GAM predicts that hexagonal LiICl2 [#194] has a hole mass (harmonic mean over directions) of 1.066 m_e.
LDA predicts that orthorhombic TlInS [#63] has a volume of 26 Å³/atom.
r2SCAN predicts that monoclinic PbZn3TeS3 [#6] has a mean electron effective mass of 0.38 m_e.
optPBE-vdW gives BeSnPAs [I212121] a volume of 22 Å³/atom.
rSCAN gives tetragonal Ta8AlGaGe2 [#89] (remark: doubtful: it includes the strain energy of another functional's geometry) an energy of mixing from Ta4AlGe and Ta4GaGe in the I422 structure of -0.192 meV/atom.
HSE06 predicts that monoclinic Pt2AgAu [#10] (-1% biaxial strain in the (001) plane) (remark: without LO-TO splitting) has a highest zone-center phonon frequency of 208 cm-1.
HSE06 predicts that monoclinic Y3LuGa4 [#8] has a volume of 24 Å³/atom.
PBEsol predicts that tetragonal YRhInAl4 [#123] has a bulk modulus of 98 GPa.
r2SCAN+D3(BJ) gives ScCuO2 [P-421m] (remark: doubtful) a static dielectric constant of 28.
optB88-vdW gives tetragonal Rh5Au [#123] a density of states within about 0.2 eV of the Fermi level of 1.497 states/eV per atom.
HISS predicts that tetragonal AuIn3As2Te2 [#115] (at 8 GPa) has a volume of 27 Å³/atom.
N12-SX gives trigonal Mg2HgZn3S6 [#156] a calculated band gap of 2.2 eV.